Within r²SCAN+rVV10, a surface O atom (bonded to 3 Y, and to Si of the adsorbate; 0.2 Å below the adsorbate-free surface's top heavy atom) beside reacted SiMe3Cl (split into C3H9Si (on O) and Cl (on Y)) on fluorinated (111)-oriented bixbyite Y2O3 surface with 3.1 μ-F per nm² (coverage = 0.52/nm2) (remark: other products may be lower) is found to have a min. O-Y bond distance of 2.42 Å, a longest O–Y bond length of 2.47 Å and a d(O–Si_ads) of 1.67 Å.